Q: What does r2SCAN+SOC give for Ga2Sn2Bi (#127)?
A: The DOS within ~0.2 eV of E_F is 0.410 states/eV per atom.

Q: What does GGA-PBEsol give for CePdSb (11-20) (#194) (4.6 Å film)?
A: The DOS within ~0.2 eV of E_F is 2.952 states/eV per atom, the DOS spin polarization near E_F is 94.34 % and the largest atomic spin magnetic moment is 0.836 Bohr magnetons.

Q: What does OFR2 give for Ru2Rh (#164)?
A: The DOS within ~0.2 eV of E_F is 1.002 states/eV per atom.

Q: What does HSE06 give for a (100) film of ScHfSn (about 8 Å thick ({110} on the underlying tetragonal axes))?
A: The DOS within ~0.2 eV of E_F is 0.755 states/eV per atom.

Q: What does HSE12 give for EuPdP (P63/mmc)?
A: The DOS within ~0.2 eV of E_F is 0.420 states/eV per atom, the DOS spin polarization near E_F is 51.90 % and the largest atomic spin magnetic moment is 6.906 Bohr magnetons.

Task: estimate the HISS result for Ga2Al3O8 (100) (#12) (13.5 Å film).
Answer: DOS within ~0.2 eV of E_F 0.403 states/eV per atom

Task: estimate the HSE06 result for the (11-20) surface of CoPtNiSi3 (R3m) (3.7 Å film) (remark: doubtful: the cells may differ in a second way, such as a distortion that only some of them made, so their differences needn't come from the stated change).
Answer: DOS within ~0.2 eV of E_F 0.460 states/eV per atom

Q: What does HISS give for the (110) surface of LuZn2 (Imma) (5.5 Å film)?
A: The DOS within ~0.2 eV of E_F is 0.554 states/eV per atom.

Task: estimate the HSE06 result for Sc2Pd2Ag (100) (#127) (11.0 Å film) (remark: doubtful).
Answer: DOS within ~0.2 eV of E_F 0.520 states/eV per atom

Q: What does optB88-vdW give for a (110) film of WMoGe4 (about 9 Å thick, with Ta for the outermost Mo)?
A: The DOS within ~0.2 eV of E_F is 0.679 states/eV per atom.

Q: What does HSE06 give for Hf3PtAl3Ge2 (10-10) (#189) (5.9 Å film)?
A: The DOS within ~0.2 eV of E_F is 0.412 states/eV per atom.

Task: estimate the GGA-PBEsol result for SrLaCoH6 (#216).
Answer: DOS within ~0.2 eV of E_F 0.386 states/eV per atom, DOS spin polarization near E_F 30.98 %, Voigt–Reuss–Hill shear modulus 30.60 GPa, Young's modulus E in the Hill approximation 79.72 GPa, elastic stiffness coefficient c11 118.8 GPa and elastic stiffness coefficient c12 41.64 GPa

Task: estimate the r²SCAN result for the (10-11) surface of AlB2-type YB2 (P6/mmm) (20.5 Å film).
Answer: DOS within ~0.2 eV of E_F 0.288 states/eV per atom

Q: What does GGA-PBEsol give for La6In2Sb (10-10) (#189) (7.5 Å film)?
A: The DOS within ~0.2 eV of E_F is 1.741 states/eV per atom.

Task: estimate the GGA-PBEsol result for Sr2MgRhO6 (#87) (remark: not the ground state).
Answer: DOS within ~0.2 eV of E_F 0.531 states/eV per atom, DOS spin polarization near E_F 9.15 % and largest atomic spin magnetic moment 0.913 Bohr magnetons

Q: What does r²SCAN give for Sr4Mg3Al (110) (#123) (11.4 Å film) (remark: doubtful)?
A: The DOS within ~0.2 eV of E_F is 0.964 states/eV per atom.